At the PBE level, Cl(N) (site 1 of 2) in HfZr2CN2 (space group Imm2, orthorhombic) (with 10% chlorine) shows a lattice parameter along the a axis of 3.300 angstrom, a b-axis lattice constant of 4.652 angstrom, a c-axis length of 9.926 angstrom, an avg. dopant–NN distance (6 neighbors) of 2.547 angstrom and a relative change in mean atomic volume of 3.265 %.
According to PET-OMat-S (machine-learned potential), neutral V(As) in luzonite-type In0.25Ga0.75As (32 atoms per supercell, pure elements as reference) has a defect formation enthalpy ΔH_f of 2.42 eV.
According to PBE+D3(BJ), a freestanding sheet of BiSb3Te6 (space group Pm, monoclinic) (2 layers thick) has a VBM depth below vacuum of 4.74 eV.
According to LDA, Ga(Sn) in CsRbSnI6 (space group F-43m, cubic) (substituted fraction x = 1/4) (remark: doubtful: it includes the strain energy of another functional's geometry) has a substitution energy E_sub of 0.35 eV.